When an O atom (bonded to 1 In and 2 Ga; 3.86 Å from the defect) at an O vacancy (charge +2; the missing O was bonded to 2 In and 1 Zn; nearest metals Zn at 2.1 Å, In at 2.2 Å, In at 2.4 Å, Ga at 3.1 Å and Ga at 3.4 Å) in amorphous InGaZnO₄ is calculated with r2SCAN (remark: not checked against measurements; a learned potential made the glass; without the cell's charged background, about 0.2 eV higher per unit of positive charge; with the core hole its sign may differ), the initial-state oxygen 1s core-electron binding energy minus its mean value in the film without defects is -0.18 eV and the initial-state O 1s core-level binding energy shift relative to the same atom in the defect-free structure is 0.11 eV.

We ran transition-state theory on r2SCAN+rVV10 on the reaction O-Si(nPr)(OMe)2* + H2O → O-Si(nPr)(OH)(OMe)* + MeOH (co-reactant's ligand exchange; following O-H* + Si(nPr)(OMe)3 → O-Si(nPr)(OMe)2* + MeOH; the grafted Si is bonded to one O of the surface) on amorphous SiO₂ with 4.1 OH/nm² (1.45 nm² cell) (remark: this method missed its lab check on barriers; one patch of a glass that a learned potential made) and found that its lg(k/s⁻¹), adsorbed state → TS, at 300 °C is 3.8 and its lg(k/s⁻¹), adsorbed state → TS, at 400 °C is 4.9.

We ran RPBE//rev-vdW-DF2 on dissociation of adsorbed cyclo[CH₂CH₂CH₂CHCH] into cyclo[CH₂CH₂CHCHCH]* and H* on Ir(211) and found that its forward activation barrier from the adsorbed reactant is 0.27 eV and its transition-state level on the energy profile, with the gas-phase reactant as zero is -0.78 eV.

We ran transition-state theory on ωB97M-V//r2SCAN+rVV10 on the reaction Ru(tmm)(CO)3 → Ru(tmm)(CO)2* + CO (Ru(tmm)(CO)3 = tricarbonyl(trimethylenemethane)ruthenium) at a full inhibitor layer of benzotriazole (bound by benzotriazole + NH2* → C6H4N3* + NH3; 3.4 per nm²), less one molecule per cell, on amorphous Si₃N₄ with 4.3 NH₂ and 4.3 NH per 100 Å² of surface (1.16 nm² cell, gas at 10 Pa) (remark: not checked against measurements; an unconfirmed saddle; its edge-sharing tetrahedra may be unusually reactive; one patch of a glass that a learned potential made; the slab has a lower form; with estimated vibrations) and found that its common logarithm of the net per-site reaction rate in s⁻¹ at 150 °C, competition from other reactions ignored is -10.8, its common logarithm of the net per-site reaction rate in s⁻¹ at 250 °C, competition from other reactions ignored is -8.8 and its common logarithm of the net per-site reaction rate in s⁻¹ at 350 °C, competition from other reactions ignored is -7.4.

We ran HSE06 on r2SCAN geometries on an In atom (neighbours O at 2.10, 2.14, 2.20, 2.21 and 2.32 Å; nearest metal In at 3.25 Å; 4.85 Å from the defect) at an O vacancy (charge +1; the missing O was bonded to 4 In; nearest metals In at 1.9 Å, In at 2.2 Å, In at 2.2 Å, In at 2.7 Å and In at 4.0 Å) in amorphous In2O3 (remark: not checked against measurements; a learned potential made the glass; it may ionize in a larger cell; this method's Ga and In couplings were 30 to 70% too small in two measured radicals; the isotropic part lacks core polarization; this form is never the stable one in HSE06) and found that its ¹¹⁵In Fermi contact hyperfine coupling is 91.0 MHz, its ¹¹⁵In hyperfine interaction along the principal axis of weakest coupling is 88.0 MHz, its A_mid(¹¹⁵In) (hyperfine principal value of intermediate magnitude) is 89.0 MHz and its principal hyperfine parameter Aii of ¹¹⁵In (largest in magnitude) is 96.0 MHz.

We ran scalar-relativistic MP2 on the scandium–iodine neutral-atom pair in isolation (lowest electronic state found, classical scattering by the repulsive part of the potential, by centre-of-mass energy) (remark: not checked against measurements) and found that its cross section for momentum transfer at an energy of 100 eV is 4.99 Å², its cross section for momentum transfer at an energy of 300 eV is 2.97 Å² and its cross section for momentum transfer at an energy of 1000 eV is 1.48 Å².

We ran HSE06 at r2SCAN's lattice on interstitial N in 4H-SiC in P63mc (4H polytype, charge 0, Cs symmetry) and found that its bond length r(N–C) in the defect centre is 1.373 angstrom.

When SiFBrI⁺ formation from gas-phase SiHFBrI (e⁻ + SiHFBrI → SiFBrI⁺ + H + 2e⁻) is calculated with CCSD(T)//ωB97X-D3(BJ) (remark: not checked against measurements), the thermochemical threshold Eth(0 K) is 11.52 eV.

We ran PBEsol on a vacancy–hafnium defect pair (Vac_Zr–Hf_Zr) in monoclinic ZrO₂ (in the lowest form on its migration path) (remark: a rival form or path lies close; not checked against measurements) and found that its lowest eigenvalue of the elastic dipole tensor in charge state -4, with the Fermi level at the VBM (positive for lattice expansion) is 4.1 eV, its elastic dipole P_mid (intermediate eigenvalue, positive for outward expansion of the crystal), charge -4, EF = VBM is 5.9 eV and its most positive principal value of the elastic dipole tensor for charge state -4, Fermi level pinned at the VBM (positive for an expansive defect) is 21.1 eV.

When H_i near the interfaces of the Hf₀.₅Zr₀.₅O₂/SiO₂/Si(001) stack (4.8 Å into the amorphous Hf0.5Zr0.5O2 from interface 2, the first interface of SiO2 with Hf0.5Zr0.5O2, bonded to 1 O at charge +1, bonded to 1 Hf + 2 Zr at charge -1) is calculated with HISS (remark: one site in one model; shallow levels aren't counted), the thermodynamically stable charge state with the Fermi level at the Si valence band maximum is 1 e and the thermodynamically stable charge state for EF at the Si CBM is -1 e.

When Rh(111) with adsorbed CH₃NH₂ is calculated with r2SCAN+rVV10//rev-vdW-DF2 (remark: the same calculation in rev-vdW-DF2 missed its lab check on binding energies; the slab's lower magnetic state isn't used), the Gibbs adsorption energy within the harmonic approximation at 200 °C and 10 Pa is -0.25 eV, the Gibbs adsorption energy within the harmonic approximation at 300 °C and 10 Pa is 0.00 eV and the Gibbs adsorption energy within the harmonic approximation at 400 °C and 10 Pa is 0.24 eV.

When planar-constrained hexagonal h-Al₀.₆₇Sc₀.₃₃N with 16.7% of the cations replaced by La (stress-free, one quasi-random Al24Sc16La8N48 cell) is calculated with r2SCAN+rVV10, the volume per cation is 25.51 Å³ and the lattice parameter ratio c/a is 1.248.

We ran r2SCAN+rVV10 on the band of the O-H stretch of OH bonded to two Hf (the higher in wavenumber of 2 such; one mode per cell) at the reacting site after the step O-HfCl3* + H2O → O-HfCl2(OH)* + HCl (earlier: HfCl4 binds at O-H and loses Cl as HCl) on OH-covered monoclinic HfO₂(1̄11) (2.3 terminal OH nm⁻², 2.3 bridging OH nm⁻²) (1.3 nm² cell) (remark: such values missed their lab check in r2SCAN+rVV10; the product may have lower forms) and found that its harmonic normal-mode frequency is 3782 1/cm, its 0→1 transition wavenumber (Morse oscillator estimate) is 3592 1/cm and its harmonic wavenumber with deuterium substituted for hydrogen is 2752 1/cm.

When the 10 O atoms (those within 4 Å of the defect) at an O vacancy holding one H (charge +1; as H on metal; the missing O was bonded to 3 In and 1 Ga; nearest metals In at 2.1 Å, Ga at 2.2 Å, In at 2.3 Å, In at 2.7 Å and Zn at 3.0 Å) in amorphous multicomponent oxide with In, Ga and Zn cations in a mole ratio of 4:1:1 is calculated with r2SCAN (remark: not checked against measurements; a learned potential made the glass; without the cell's charged background, about 0.2 eV higher per unit of positive charge), the average initial-state O 1s core-level binding energy shift relative to the same atoms in the defect-free structure is 0.21 eV.

We ran PBEsol + non-self-consistent spin-orbit coupling on rescaled r2SCAN geometries on a freestanding 1.01-nm-diameter nanowire oriented along the [100] direction of tantalum arsenide TaAs in I4₁md (16 atoms per repeat, as Ta8As8, 300 K, current along the wire) (remark: not checked against measurements; partly reconstructed from the ideal cut) and found that its G_ball is 2.96 G₀, its conductance per unit cross-section in the ballistic limit is 0.287 ×10¹⁵ S/m², its ballistic conductance per unit area relative to bulk is 8.71 and its σ/σ_bulk in the constant relaxation time approximation with τ = τ_bulk is 4.65.

We ran LAK on r2SCAN geometries on an O atom (bonded to 2 In and 2 Zn at 2.04 to 2.19 Å) in amorphous multicomponent oxide with In, Ga and Zn cations in a mole ratio of 3:1:2 (defect-free, quenched sample 6) (remark: such values missed their lab check; a learned potential made the glass) and found that its ¹⁷O QCC (C_Q) is -3.65 MHz.

We ran r2SCAN-D4//ωB97X-D3(BJ) on the gas-phase addition RuO4 + SiH2Cl2 → RuO3(SiH2ClO)Cl (remark: not checked against measurements) and found that its ΔH‡ (298 K, singlet path, vs. separated reactants) is 98.5 kJ mol⁻¹.

When a surface Co atom (bonded to 9 Co, and to S of the adsorbate; 0.1 Å above the adsorbate-free surface's top heavy atom; one of 2 alike) beside intact adsorbed MeSH on pristine cobalt (0001) substrate (coverage 1.19 per nm²) is calculated with r2SCAN ΔSCF on r2SCAN+rVV10 geometries (remark: its lab check passed, but had no case like this; its calibration, in a metal, may not carry over; at best metastable, as a reacted form is lower; about the mean of a spin-split line), the Co 2p3/2 BE (vs. EF, one-point calibration to experiment) is 778.34 eV.

When the P63mc phase of ZnO incorporating 1.2×10²¹ Ge atoms per cm³ in place of 2.78% of its Zn atoms (periodic array of neutral dopants, at the undoped r2SCAN lattice, no spin-orbit coupling) is calculated with r2SCAN (remark: the same calculation in HSE06 missed its lab check), the calculated shift in bandgap energy from the undoped to the doped crystal (host-like band edges) is -0.189 eV.

We ran r2SCAN+rVV10 on a single Pd adatom on H-terminated Si(111) (one H per surface Si atom) (remark: this method missed its lab check on barriers; it lies within the top layers, so is no ordinary adatom) and found that its minimum activation energy for surface diffusion by hopping is 0.482 eV.

We ran r2SCAN+rVV10 on one Mo atom on suspended graphene with a C mono-vacancy under 2% tensile biaxial strain (remark: not checked against measurements; leaving the opening costs more) and found that its through-plane migration barrier across the sheet from the landing site is 3.71 eV.

We ran r2SCAN on HSE06 geometries on a silicon vacancy defect (Vac_Si) in Si₂N₂O in Cmc2₁ (charge +1, spin 1/2, about C1 symmetry, nucleus: Si with 1 O at 1.62 Å and 3 N at 1.72 to 1.73 Å, 4.3 Å from the atom with the most spin) (remark: the state is in doubt; the isotropic part lacks core polarization) and found that its Si-29 contact hyperfine constant is 1.74 MHz and its anisotropic ²⁹Si hyperfine constant b (A∥ = a + 2b) is -0.13 MHz.

We ran PBEsol on r2SCAN+rVV10 geometries on Ge-doped SrTiO₃ perovskite (1 Ge replacing Ti per 8 f.u.) (stress-free, space group R-3, pseudocubic axes a ≤ b ≤ c) (remark: not checked against measurements; its symmetry isn't settled) and found that its average germanium Born charge along a is 5.33 e, its mean germanium dynamical effective charge along the b axis is 5.33 e, its ⟨Z*cc⟩ of Ge is 5.33 e, its average oxygen Born charge along a is -3.15 e, its mean oxygen dynamical effective charge along the b axis is -3.15 e and its ⟨Z*cc⟩ of O is -3.15 e.

We ran LAK on r2SCAN geometries on Ge (Fd-3m) with Bi on 3.12% of the Ge sites (1.4×10²¹ cm⁻³) (periodic array of neutral dopants, at the undoped r2SCAN lattice, no spin-orbit coupling, conduction band edge taken at L) (remark: not checked against measurements; the Fermi level is uncertain; the sampled k-points may miss some valleys) and found that its Fermi level relative to the conduction band minimum is 0.449 eV.